Calculated properties

| compound | symmetry | case | functional | result |
|---|---|---|---|---|
| NaCoNiAs2 | I-4m2 | - | r2SCAN meta-GGA | mean atomic volume 16.2 A^3/atom |
| NbBr4 | Cmce | - | r2SCAN+rVV10 | magnetic moment per atom 0.00 Bohr magnetons per atom |
| MgNiO2 | R-3m | - | r2SCAN+U | theoretical E_g (direct) 4.06 eV |
| UFe2SiC | Cmcm | spin-unpolarized | r2SCAN meta-GGA | ρ_calc 10.22 g/cm^3; atomization energy per atom 5.61 eV/atom; N(E_F) 0.968 per eV per atom |